DFT results

trigonal SrCaAg2As2 (P-3m1, no. 164)
functional: MS2
remark: doubtful: it includes the strain energy of another functional's geometry
energy of formation: -0.78 eV/atom

orthorhombic Co4NiAg (Amm2, no. 38)
functional: PBEsol
energy of formation: 0.21 eV/atom

monoclinic ZnCdSb2P2 (Pm, no. 6), 1/1 superlattice
functional: HSE06
energy of formation: 0.20 eV/atom

triclinic InAl2GaAsPSb2 (P1, no. 1), 2/2 superlattice
functional: HSE06
energy of formation: -0.37 eV/atom

tetragonal ZrTaNbN (P4mm, no. 99), 1/1 superlattice
functional: LAK
energy of formation: -0.89 eV/atom

orthorhombic CsKAgF5 (Pmmm, no. 47), 1/1 superlattice
functional: PET-MAD-S 1.6 (machine-learned potential)
energy of formation: -2.16 eV/atom

Ta2Nb2C3 (R-3m), 2 + 2 superlattice
functional: PET-OMat-S (machine-learned potential)
energy of formation: -0.63 eV/atom

orthorhombic ZrTiTa2Co2 (Cmme, no. 67), 2/2 superlattice
functional: PBEsol
energy of formation: -0.25 eV/atom

trigonal FeNi2 (P-3m1, no. 164)
functional: LDA
remark: doubtful: it includes the strain energy of another functional's geometry
energy of formation: 0.00 eV/atom

MgHf2 (R-3m)
functional: r2SCAN
energy of formation: 0.05 eV/atom

tetragonal RhAuCd4 (P4/mmm, no. 123)
functional: r²SCAN+SOC
energy of formation: -0.11 eV/atom

orthorhombic Sn3SSeTe (Imm2, no. 44)
functional: PET-OMat-S (machine-learned potential)
energy of formation: -0.36 eV/atom

Nb2NiPtGe2 (P21/c), 2 + 2 superlattice
functional: PBEsol
energy of formation: -0.59 eV/atom

tetragonal CsAgCdSe2 (I-4m2, no. 119)
functional: HSE06
energy of formation: -0.82 eV/atom

trigonal Hf2NiCu3Ga2 (P3m1, no. 156)
functional: OFR2
remark: doubtful: it includes the strain energy of another functional's geometry
energy of formation: -0.40 eV/atom

orthorhombic MgIrRuCoC (Pmmm, no. 47), 1/1 superlattice
functional: r2SCAN
energy of formation: -0.03 eV/atom

monoclinic SrCaPd2Ga (C2, no. 5), 1/1 superlattice
functional: r²SCAN+D3(BJ)
remark: doubtful: it includes the strain energy of another functional's geometry
energy of formation: -0.74 eV/atom

orthorhombic Hf2Ir3Ni3 (Pmmm, no. 47)
functional: MACE-MPA-0 (machine-learned potential)
energy of formation: -0.66 eV/atom

cubic CoNi3S4 (P-43m, no. 215)
functional: PBEsol
energy of formation: -0.43 eV/atom

hexagonal CaZnOS (P6_3mc, no. 186)
functional: LAK
remark: doubtful: it includes the strain energy of another functional's geometry
energy of formation: -2.16 eV/atom

monoclinic In2Te (C2/m, no. 12)
functional: HSE06
remark: doubtful: it includes the strain energy of another functional's geometry
energy of formation: -0.21 eV/atom
measured: In2Te (orthorhombic, Pnnm): formation enthalpy = -79.9 kJ/mol (298 K)

orthorhombic Ir2Si (Pnma, no. 62)
functional: PBEsol
energy of formation: -0.49 eV/atom

monoclinic Cs3RbSn4Bi2Sb2 (Cm, no. 8), 1/1 superlattice
functional: MACE-MPA-0 (machine-learned potential)
energy of formation: -0.31 eV/atom

monoclinic Ba2Ca4SeTe5 (C2/m, no. 12)
functional: HSE06
energy of formation: -1.91 eV/atom

LaZrCo2Si2 (P-3m1)
functional: RPA@r²SCAN
energy of formation: -0.63 eV/atom

orthorhombic Hf4RuRh3 (Amm2, no. 38)
functional: HSE06
remark: doubtful: it includes the strain energy of another functional's geometry
energy of formation: -1.05 eV/atom

monoclinic Mo3WTe2S2Se4 (Pm, no. 6), 2/2 superlattice
functional: rev-vdW-DF2
energy of formation: -0.59 eV/atom

monoclinic IrGaSi (P2/m, no. 10), 1/1 superlattice
functional: PBEsol
energy of formation: -0.45 eV/atom

tetragonal NaPoSe2 (I4_1/amd, no. 141)
functional: HSE06
remark: doubtful: it includes the strain energy of another functional's geometry
energy of formation: -0.57 eV/atom

TiMoCN (P-3m1)
functional: PET-OMat-S (machine-learned potential)
energy of formation: -0.57 eV/atom

trigonal NaLaNiCuAs2 (P3m1, no. 156), 1/1 superlattice
functional: HSE06
energy of formation: -0.77 eV/atom

monoclinic LiLa2AuO2TeS (Pm, no. 6), 2/2 superlattice
functional: MACE-MPA-0+D3(BJ) (machine-learned potential)
energy of formation: -2.27 eV/atom